Cd₃HgS₄ in P4̄m2, I-on-S substitution (IS) (next to 4 Cd), 1 in 16 by r2SCAN => substitution energy 1.12 eV
RuNi₂Cu₂(101̄1) slab in R3̄m, 4.4 Å film by PBEsol => surface energy 2.48 J/m2
AlGaBi2O8 in Immm by SCAN0 => theoretical band gap 2.07 eV
CaNbO3 in R3c by MACE-MPA-0 (machine-learned potential) => lowest optical phonon at the zone centre (negative if imaginary) 144.3 cm⁻¹
KCNS, (010) film, about 13 Å thick, with Se for the outermost S by optB88-vdW => electron affinity 2.05 eV
BaCoTe₂O₈ in C2/m by PET-OMat-S (machine-learned potential) => volume 17.4 Å³/atom
Hf₂ZrTiN₂ in Amm2 by MACE-MPA-0 (machine-learned potential) (remark: without LO-TO splitting) => highest zone-center phonon 505 cm-1
GdCu₂In, thin film exposing the (110) face, about 9 Å thick, with Hf for the outermost Gd by PBEsol => magnetic moment 0.89 μB/atom